Simulation summary

outward migration of nitrogen at Nb(110), N areal density 1.6 nm⁻², from the energetically preferred site 2.15–4.3 Å below the surface to that in the top 2.15 Å by BEEF-vdW + harmonic transition-state theory on rescaled rev-vdW-DF2 geometries and vibrations (remark: the same calculation in rev-vdW-DF2 missed its lab check) → log10 of the rate constant in s⁻¹ (200 °C) -5.9, log10 of the rate constant in s⁻¹ (300 °C) -2.5, log10 of the rate constant in s⁻¹ (400 °C) -0.2
outward diffusive transport of S at the mixed Si–Ti termination of Ti5Si3(0001), 2.1 at./nm² of S, subsurface-to-surface migration between the most stable sites, starting depth up to 2.15 Å by BEEF-vdW + harmonic transition-state theory on rescaled rev-vdW-DF2 geometries and vibrations (remark: not checked against measurements) → log10 of the rate constant in s⁻¹ (200 °C) -15.3, log10 of the rate constant in s⁻¹ (300 °C) -10.4, log10 of the rate constant in s⁻¹ (400 °C) -6.9
diffusion of N toward the bulk at the Al/Ir-terminated IrAl(110) surface, 5.9 nitrogen adatoms per square nanometer (3 per cell), all left on the surface but the most weakly bound, which moves from its best buried site no deeper than 2.15 Å to its best site 2.15 to 4.3 Å deep by r2SCAN+rVV10 + harmonic transition-state theory on rescaled rev-vdW-DF2 geometries and vibrations (remark: not checked against measurements; the layer reconstructs the surface, and other reconstructions may be lower) → log10 of the rate constant in s⁻¹ (200 °C) -14.9, log10 of the rate constant in s⁻¹ (300 °C) -10.0, log10 of the rate constant in s⁻¹ (400 °C) -6.7
N penetration into stepped Ir(211), initial state: most stable surface site, final state: most stable subsurface site down to 2.15 Å, moving atom: the most weakly adsorbed of 7 N per cell (9.6 nm⁻²), others remain adsorbed by r2SCAN+rVV10 + harmonic transition-state theory on rescaled rev-vdW-DF2 geometries and vibrations (remark: not checked against measurements; metastable, as a structure with two adatoms bonded lies lower) → log10 of the rate constant in s⁻¹ (200 °C) -4.0, log10 of the rate constant in s⁻¹ (300 °C) -1.0, log10 of the rate constant in s⁻¹ (400 °C) 1.1
inward diffusion of B at the Si-terminated ZrSi2(021) surface, axes c < a < b, 1.6 B atoms/nm², from its most stable site on the surface to that up to 2.58 Å deep by RPBE + harmonic transition-state theory on rescaled rev-vdW-DF2 geometries and vibrations (remark: not checked against measurements; the saddle leads to a state with a displaced host atom) → log10 of the rate constant in s⁻¹ (200 °C) -0.3, log10 of the rate constant in s⁻¹ (300 °C) 2.1, log10 of the rate constant in s⁻¹ (400 °C) 3.7
inward migration of atomic hydrogen at the (111) surface of molybdenum, weakest-bound adatom at 9.7 H/nm² coverage (5 per cell), other adatoms staying on the surface, most stable surface site → most stable site within 2.15 Å below the surface, tunneling neglected by BEEF-vdW + harmonic transition-state theory on rescaled rev-vdW-DF2 geometries and vibrations (remark: not checked against measurements) → log10 of the rate constant in s⁻¹ (200 °C) -0.3, log10 of the rate constant in s⁻¹ (300 °C) 2.0, log10 of the rate constant in s⁻¹ (400 °C) 3.6
outward diffusive transport of C at the mixed Si–Ti termination of TiSi(210), axes b < c < a, 1.0 C atoms/nm², from its most stable site 2.15 to 4.3 Å deep to that up to 2.15 Å deep by r2SCAN+rVV10 + harmonic transition-state theory on rescaled rev-vdW-DF2 geometries and vibrations (remark: not checked against measurements) → log10 of the rate constant in s⁻¹ (200 °C) -2.7, log10 of the rate constant in s⁻¹ (300 °C) 0.0, log10 of the rate constant in s⁻¹ (400 °C) 2.0
Hf2Si2O5N2 in non-crystalline form, reaction Si-O + H2 → Si-H + H-O of one molecule with one Si-O bond, attack at the Si of one SiO1N3 unit, 1.63 Å bond taken as typical, leaving O shared by 2 Si with a bridging angle of 132° by transition-state theory on r2SCAN+rVV10 (remark: not checked against measurements; a learned potential made the glass; the search is unsure in glasses with a metal; the highest of 2 saddles; rough, as the saddle's unstable mode wasn't resolved; the attacked bond doesn't fully break; a higher saddle may lie on the way; the search may have missed a lower form; no tunnelling or back reaction) → log10 of the rate constant in s⁻¹ (once the molecule is beside the bond, 400 °C) -8.0, log10 of the rate per bond in s⁻¹ (in equilibrium with the gas at 1 bar, 400 °C) -12.4, log10 of the rate constant in s⁻¹ (once the molecule is beside the bond, 900 °C) 0.3, log10 of the rate per bond in s⁻¹ (in equilibrium with the gas at 1 bar, 900 °C) -4.5
diffusion of N toward the bulk at the Al/Ru-terminated RuAl(110) surface, N areal density 1.3 nm⁻², from the energetically preferred site in the top 2.15 Å to that 2.15–4.3 Å below the surface by RPBE + harmonic transition-state theory on rescaled rev-vdW-DF2 geometries and vibrations (remark: not checked against measurements) → log10 of the rate constant in s⁻¹ (200 °C) -0.5, log10 of the rate constant in s⁻¹ (300 °C) 1.9, log10 of the rate constant in s⁻¹ (400 °C) 3.6
Al2SiO5 in non-crystalline form, reaction Al-O + H2 → Al-H + H-O of one molecule with one Al-O bond, attack at Al 4-fold coordinated by O, leaving O 2-fold coordinated by Al with a 126° bond angle, one 1.7 Å bond chosen for low TS and product energies by transition-state theory on r2SCAN+rVV10 (remark: not checked against measurements; a learned potential made the glass; other bonds change too; the search is unsure in glasses with a metal; the attacked bond doesn't fully break; no tunnelling or back reaction) → log10 of the rate constant in s⁻¹ (once the molecule is beside the bond, 400 °C) 7.0, log10 of the rate per bond in s⁻¹ (in equilibrium with the gas at 1 bar, 400 °C) 1.0, log10 of the rate constant in s⁻¹ (once the molecule is beside the bond, 900 °C) 9.2, log10 of the rate per bond in s⁻¹ (in equilibrium with the gas at 1 bar, 900 °C) 3.5
C penetration into stepped Rh(211), C areal density 1.4 nm⁻², from the energetically preferred site in the top 2.15 Å to that 2.15–4.3 Å below the surface by r2SCAN+rVV10 + harmonic transition-state theory on rescaled rev-vdW-DF2 geometries and vibrations (remark: the same calculation in rev-vdW-DF2 missed its lab check; the slab may have a lower magnetic state) → log10 of the rate constant in s⁻¹ (200 °C) -9.5, log10 of the rate constant in s⁻¹ (300 °C) -5.6, log10 of the rate constant in s⁻¹ (400 °C) -2.8
outward migration of oxygen at Ru(0001), θ_O = 10.5 nm⁻² (6 atoms/cell), least-bound atom, IS: lowest minimum at depth 2.15–4.3 Å, FS: lowest subsurface minimum at depth ≤ 2.15 Å, rest of the adlayer still adsorbed by r2SCAN+rVV10 + harmonic transition-state theory on rescaled rev-vdW-DF2 geometries and vibrations (remark: not checked against measurements) → log10 of the rate constant in s⁻¹ (200 °C) -1.1, log10 of the rate constant in s⁻¹ (300 °C) 1.4, log10 of the rate constant in s⁻¹ (400 °C) 3.2
inward migration of hydrogen at the aluminum-terminated θ-CuAl2(001) surface, H coverage 1.4 atoms/nm², from the most stable surface site to the most stable subsurface site up to 2.15 Å deep, tunneling neglected by RPBE + harmonic transition-state theory on rescaled rev-vdW-DF2 geometries and vibrations (remark: not checked against measurements) → log10 of the rate constant in s⁻¹ (200 °C) 3.2, log10 of the rate constant in s⁻¹ (300 °C) 4.9, log10 of the rate constant in s⁻¹ (400 °C) 6.1
inward migration of atomic sulfur at the (110) surface of tantalum, sulfur coverage 1.6 nm⁻², from the most favorable site on the surface to the most favorable one at most 2.15 Å beneath it by RPBE + harmonic transition-state theory on rescaled rev-vdW-DF2 geometries and vibrations (remark: not checked against measurements; the saddle leads to a state with a displaced host atom) → log10 of the rate constant in s⁻¹ (200 °C) -23.9, log10 of the rate constant in s⁻¹ (300 °C) -17.6, log10 of the rate constant in s⁻¹ (400 °C) -13.2
amorphous SiO2 (OH/Si = 1/6, modeled as Si36O75H6), reaction Si-O + CH3OH → Si-OCH3 + H-O of one molecule with one Si-O bond, for one representative 1.64 Å Si–O bond, attacked Si coordinated by 4 O, leaving O by 2 Si, Si–O–Si angle 132° by transition-state theory on r2SCAN+rVV10 (remark: not checked against measurements; the glass is a bond-switching model; may be several orders of magnitude too high; leaves out any barrier to the bond's final parting; no tunnelling or back reaction) → log10 of the rate constant in s⁻¹ (once the molecule is beside the bond, 25 °C) -21.8
GeSe2 in non-crystalline form, reaction Se-Se + HBr → Se-Br + H-Se of one molecule with one Se-Se bond, at one 2.34 Å bond picked for a low transition state and for a low product, with the attacked Se bonded to 1 Se and 1 Ge, and the leaving Se to 1 Se and 1 Ge at an angle of 101° to the bond by transition-state theory on r2SCAN+rVV10 (remark: not checked against measurements; a learned potential made the glass; other bonds change too; may be several orders of magnitude too high; the highest of 2 saddles; no tunnelling or back reaction) → log10 of the rate constant in s⁻¹ (once the molecule is beside the bond, 25 °C) -5.7